When Nb4InSnC2 (space group #187) is calculated with DFT (PBEsol), the cell volume per atom is 15.5 Å^3/atom.